Calculated properties

* Fe2GeSi (P21): DFT-PBE shortest interatomic distance 2.307 Å
* monoclinic K$_{6}$Cl$_{5}$Br (#10): DFT-PBE shortest interatomic distance 3.164 Å
* monoclinic ordered PdTe$_{0.5}$Se$_{1.5}$ (#4): DFT-PBEsol shortest interatomic distance 2.546 Å
* monoclinic AgAl$_{3}$ (#13): DFT-PBE shortest interatomic distance 2.831 Å
* Ti2GeSi3 (C2): DFT-PBEsol shortest interatomic distance 2.538 Å
* monoclinic GaInAlN$_{3}$ (#12): DFT-PBEsol shortest interatomic distance 2.060 Å
* Sc2InAlN4 (C2/m): DFT-PBE shortest interatomic distance 2.151 Å
* monoclinic LaAsO$_{3}$ (#11): DFT-PBE shortest interatomic distance 1.803 Å